[PBE0-D3(BJ)/SMD//B3LYP-D4] F⁻-induced Mo–O bond scission in the MoO3 model cluster MoO2(OH)-OMoO2OH in water, 4 further explicit waters, etchant at 1 mol/L, a path on which the metal first binds the new group (remark: this method missed its lab check; the change with temperature is unreliable; the metal has fewer neighbors than in many solids, so may react far more easily than its film; the metal may hold too few waters; ωB97M-V's barriers on metals are below measured ones; forms with a further bridge, which can be much lower, were left out): log10 of the Eyring rate per bond in s⁻¹ (80 °C, 1 mol/L of etchant) = 8.7
[r²SCAN-D4/SMD//B3LYP-D4] 2HF-mediated cleavage of the Si–N bond in the SiO_xN_y cluster Si(OSiH3)(NH2)2–NHSiH3 in aqueous solution, 3 further explicit waters, etchant at 1 mol/L, its parts already together, associative path (remark: this method missed its lab check; the change with temperature is unreliable; probably overstates the barrier, as another protonated group would leave first; another path, with a much lower barrier, may be taken instead; ωB97M-V's Si-N barriers are far below those from measured etch rates): log10 of the Eyring rate per bond in s⁻¹ (80 °C, 1 mol/L of preassociated etchant) = 9.0
[ωB97M-V/C-PCM//B3LYP-D4] Si–O bond cleavage in Si(OH)3-OAl(OH)2(H2O) (aluminum silicate cluster model) by H3PO4 in aqueous solution, 3 further explicit waters, etchant at 1 mol/L, associative path (remark: this method missed its lab check; the change with temperature is unreliable; the metal has fewer neighbors than in many solids, so may react far more easily than its film; the metal may hold too few waters; forms with a further bridge, which can be much lower, were left out): log10 of the Eyring rate per bond in s⁻¹ (80 °C, 1 mol/L of etchant) = 5.5, log10 of the Eyring rate per bond in s⁻¹ (160 °C, 1 mol/L of etchant) = 4.5
[ωB97M-V/C-PCM//B3LYP-D4] breaking of the Si-N bond in a cluster model of SiCN, Si(CH2SiH3)(OH)2-NHSiH3, on reaction with H2F3⁻ in the aqueous phase, 3 further explicit waters, etchant at 1 mol/L, associative path (remark: this method missed its lab check; the change with temperature is unreliable; ωB97M-V's Si-N barriers are far below those from measured etch rates): log10 of the Eyring rate per bond in s⁻¹ (80 °C, 1 mol/L of etchant) = 1.6
[PBE0-D3(BJ)/SMD//B3LYP-D4] H2O2 oxidation of the Si-Si bond in SiH3-SiH3, a cluster model of silicon, in water, no further explicit waters, etchant at 1 mol/L, one-step oxidation (remark: this method missed its lab check; the change with temperature is unreliable; another saddle is lower in this method): log10 of the Eyring rate per bond in s⁻¹ (80 °C, 1 mol/L of etchant) = -12.3
[ωB97M-V/C-PCM//B3LYP-D4] neutral aqueous hydrolysis of HfF3–OHf(OH)3 (a cluster mimicking HfO2) at the Hf–O bond, 3 further explicit waters, in pure water, hydrolysis (remark: this method missed its lab check; the change with temperature is unreliable; the metal has fewer neighbors than in many solids, so may react far more easily than its film; the metal may hold too few waters; ωB97M-V's barriers on metals are below measured ones; forms with a further bridge, which can be much lower, were left out): log10 of the Eyring rate per bond in s⁻¹ (80 °C, in pure water) = 1.6, log10 of the Eyring rate per bond in s⁻¹ (160 °C, in pure water) = 3.8
[r²SCAN-D4/SMD//B3LYP-D4] aqueous cleavage of the Si-Si bond of SiH-Si at a corner of a ten-atom cage cut from silicon and capped with H, as on a (111) face (a cluster model of silicon) by acid hydrolysis with H3O⁺, 3 further explicit waters, etchant at 1 mol/L, direct path with no adduct (remark: this method missed its lab check; the change with temperature is unreliable; probably too high, as the hydronium must stay beside the bond): log10 of the Eyring rate per bond in s⁻¹ (80 °C, 1 mol/L of etchant) = -16.9, log10 of the Eyring rate per bond in s⁻¹ (160 °C, 1 mol/L of etchant) = -13.1
[PBE0-D3(BJ)/SMD//B3LYP-D4] aqueous cleavage of the Si-O bond of SiH2(SiH3)-OH (a cluster model of silicon) by F⁻, 3 further explicit waters, etchant at 1 mol/L, associative path (remark: this method missed its lab check; the change with temperature is unreliable; rough, as its top isn't a saddle): log10 of the Eyring rate per bond in s⁻¹ (80 °C, 1 mol/L of etchant) = -1.4
[PBE0-D3(BJ)/SMD//B3LYP-D4] aqueous cleavage of the Si-O bond of SiF-O at a bridgehead of the cage Si(OSiH2O)3SiH (a cluster model of SiO2) by H3PO4, 3 further explicit waters, etchant at 1 mol/L, associative path (remark: this method missed its lab check; the change with temperature is unreliable): log10 of the Eyring rate per bond in s⁻¹ (80 °C, 1 mol/L of etchant) = 2.0, log10 of the Eyring rate per bond in s⁻¹ (160 °C, 1 mol/L of etchant) = 2.0
[LC-ωPBE-D3(BJ)/SMD//B3LYP-D4] Si-N cleavage reaction in the SiN_x wet etch by aqueous H3PO4 (model cluster SiF3-NHSiH3), 1 further explicit water, etchant at 1 mol/L, associative path (remark: this method missed its lab check; the change with temperature is unreliable; ωB97M-V's Si-N barriers are far below those from measured etch rates): log10 of the Eyring rate per bond in s⁻¹ (80 °C, 1 mol/L of etchant) = 4.9, log10 of the Eyring rate per bond in s⁻¹ (160 °C, 1 mol/L of etchant) = 6.2
[ωB97M-V/C-PCM//B3LYP-D4] breaking of the Ge-Si bond in a cluster model of SiGe, GeH2(SiH3)-SiH3, on reaction with OH⁻ in the aqueous phase, no further explicit waters, etchant at 1 mol/L, direct path with no adduct (remark: this method missed its lab check; the change with temperature is unreliable; with so few waters the barrier may be far off; ωB97M-V's barriers for Ge and SiGe are far above those from measured etch rates): log10 of the Eyring rate per bond in s⁻¹ (80 °C, 1 mol/L of etchant) = 4.1
[PBE0-D3(BJ)/SMD//B3LYP-D4] Si–C bond cleavage by aqueous NH2O⁻ in the low-k organosilicate cluster model Si(OH)2F-CH3, 3 further explicit waters, etchant at 1 mol/L, associative path (remark: this method missed its lab check; the change with temperature is unreliable; B3LYP-D4 and ωB97M-V disagree, so the saddle may be misplaced): log10 of the Eyring rate per bond in s⁻¹ (80 °C, 1 mol/L of etchant) = -9.6